{"compound": "one added water molecule (whole or as two hydroxyls) in amorphous In-Ga-Zn oxide (In:Ga:Zn = 1:4:1)", "system": "at a site beside a void where it rests at charge 0 as two hydroxyls, with O bonded to Zn at 2.01 Å, Zn at 2.08 Å, In at 2.17 Å, and O bonded to Ga at 1.98 Å, Ga at 1.98 Å", "method": "HSE06 (relaxed in HSE06)", "remark": "a learned potential made the glass; not checked against measurements, and a related check on crystals missed; one site in one model", "energy of two hydroxyls relative to the intact molecule [eV]": -0.11}